DFT results

With r2SCAN, we obtain for Ga3In2As4Sb (R3m) an atomic volume of 26.3 Å³/atom. With HSE06, we obtain for trigonal Ba3SrNb2O9 (P-3m1, no. 164) (-1.2% biaxial strain in the (0001) plane) a calculated minimum direct band gap of 4.576 eV. With PBEsol, we obtain for Ca2Ni3As (R-3m) a N(E) within ~0.2 eV of EF of 0.553 states/eV per atom, a Hill-averaged shear modulus GH of 45.69 GPa, a Young's modulus (Voigt–Reuss–Hill average) of 119.1 GPa, an elastic stiffness c11 of 177.8 GPa, an elastic stiffness c12 of 59.78 GPa and an elastic stiffness c13 of 66.06 GPa. With r2SCAN, we obtain for monoclinic KNa2TlBr4 (P2/m, no. 10) a highest Gamma-point phonon wavenumber of the calculated cell of 160.8 1/cm. Calculations on tetragonal RbAuSe2 (P4/mbm, no. 127) with r2SCAN yield a static dielectric constant κ of 9.2. Calculations on SrPtSi3 (I4mm) with r2SCAN (remark: without LO-TO splitting) yield a highest optical phonon frequency at Γ of 365 1/cm. With PBEsol, we obtain for RbKAgSb (Ama2) (remark: doubtful) a static dielectric constant κ of 12.0. Calculations on tetragonal NaAgCdSiTe4 (I-4, no. 82) with PET-OMat-S (machine-learned potential) yield an elastic stiffness c44 of 9.71 GPa, a Poisson's ratio νH in the Hill approximation of 0.379, a longitudinal wave velocity of the polycrystalline aggregate of 2.896 km/s, a transverse wave speed cT in a polycrystalline solid of 1.279 km/s and a Debye temperature (elastic) of 132.4 K. With HSE06, we obtain for Cd2Zn4S3Se3 (P3m1) (+1% biaxial strain in the (10-10) plane, other dimensions held) a frequency of the lowest Γ-point optical mode (negative values denote imaginary frequencies) of 29.57 1/cm. With GFN1-xTB (tight binding), we obtain for tetragonal Al8NP7 (P-4m2, no. 115) a bulk modulus B0 of 71 GPa. Calculations on orthorhombic BiN2F5 (Immm, no. 71) (+1.2% shear strain between [010] and [100]) with r²SCAN+D3(BJ) yield a frequency of the lowest Γ-point optical mode (negative values denote imaginary frequencies) of 45.60 1/cm. Calculations on rhombohedral SrSi2 (R-3m, no. 166) with WC (remark: doubtful: it includes the strain energy of another functional's geometry) yield a total-energy difference E − E_I41/amd of 30.67 meV per atom. Calculations on ZnAl2O4 spinel (Fd-3m) (-2.25% uniaxial strain along [110]) with HSE06 yield a frequency of the lowest Γ-point optical mode (negative values denote imaginary frequencies) of 193.0 1/cm. Calculations on B2 TiRu (Pm-3m) with LDA yield a N(E) within ~0.2 eV of EF of 0.271 states/eV per atom and a mean magnitude of the group velocity on the Fermi surface of 7.033 10⁵ m/s. Calculations on K2PtCl6-type Rb2PbCl6 (on the lattice of Rb2PoCl6) with HISS yield a calculated minimum direct band gap of 2.992 eV. With HSE06, we obtain for orthorhombic Y2Cu2Sn (Cmmm, no. 65) a frequency of the lowest Γ-point optical mode (negative values denote imaginary frequencies) of 81.69 1/cm.